FeRhF6 (R-3, #148); DFT-PBEsol; elastic tensor component C44 56.45 GPa; largest local magnetic moment (spin contribution) 3.886 μB; Poisson's ratio (Hill) 0.123; speed of sound (longitudinal, polycrystalline) 4.158 km s⁻¹; transverse acoustic velocity v_T in polycrystalline form 2.725 km s⁻¹; θ_D^el 384.2 K
Na4CdN2 (R-3m, #166); PET-OMAD-S (machine-learned potential) (remark: without LO-TO splitting); top zone-centre optical mode 572 cm⁻¹